Calculated properties

When AlMe2(OiPr) adsorbed on bare bixbyite In2O3(111) (coverage 0.56 per nm², intact) is calculated with r2SCAN+rVV10 (remark: at best metastable, as a reacted form is lower in r2SCAN+rVV10), the shortest bond length between an O atom of the adsorbate and an In atom of the surface is 2.20 Å, the shortest bond length between an Al atom of the adsorbate and an O atom of the surface is 1.81 Å, the maximum change in Al–O bond length upon adsorption is 0.177 Å, the maximum change in Al–C bond length upon adsorption is 0.024 Å and the maximum change in C–H bond length upon adsorption is 0.011 Å.